Within ωB97M-V//ωB97X-D3(BJ), the gas-phase dissociative electron attachment e⁻ + TeHCl → TeCl⁻ + H (remark: not checked against measurements) is found to have a thermochemical threshold energy at 0 K of 0.24 eV.

the reaction ZnCl(OSiH3)(g) + e⁻ → ZnCl⁻(g) + SiH3O(g) was studied in B2GP-PLYP-D3(BJ)//ωB97X-D3(BJ) (remark: not checked against measurements), where its thermochemical threshold energy at 0 K equals 2.34 eV.

the process LuI2(g) + e⁻ → LuI(g) + I⁺(g) + 2e⁻ was studied in PBE0-D3(BJ)//ωB97X-D3(BJ) (remark: not checked against measurements; includes a large, rough spin-orbit shift), where its thermochemical threshold energy at 0 K equals 13.58 eV.

Within r²SCAN-D4//ωB97X-D3(BJ), the gas-phase dissociative ionization e⁻ + WEtF5 → WEtF4⁺ + F + 2 e⁻ (remark: not checked against measurements) is found to have a thermochemical threshold energy at 0 K of 12.51 eV.

the gas-phase ion-pair formation e⁻ + AlMe3(thf) → AlMe2(thf)⁺ + CH3⁻ + e⁻ (thf: tetrahydrofuran) was studied in ωB97M-V//ωB97X-D3(BJ) (remark: not checked against measurements), where its thermochemical threshold energy at 0 K equals 8.08 eV.

the reaction TiCl3(g) + e⁻ → TiCl2(g) + Cl⁻(g) was studied in CCSD(T)//ωB97X-D3(BJ) (remark: not checked against measurements), where its thermochemical threshold energy at 0 K equals 1.04 eV.

Within PBE0-D3(BJ)//ωB97X-D3(BJ), the gas-phase dissociative electron attachment e⁻ + Ru(EtCp)Me(CO) → RuMe(CO)⁻ + EtCp (remark: not checked against measurements; a ground state's spin is unsure) is found to have a thermochemical threshold energy at 0 K of 2.52 eV.

the gas-phase EI fragmentation pathway TiCl4(AsH3) + e⁻ → [TiCl4]⁺ + AsH3 + 2e⁻ was studied in PBE0-D3(BJ)//ωB97X-D3(BJ) (remark: not checked against measurements), where its thermochemical threshold energy at 0 K equals 11.26 eV.